DFT results

tetragonal SnTiO4 (space group I4_1md, No. 109)
functional: rigid-ion Morse (force field)
energy relative to the composition-weighted average of TiO2 and SnO2 in their P42/mnm forms: 10.70 meV per atom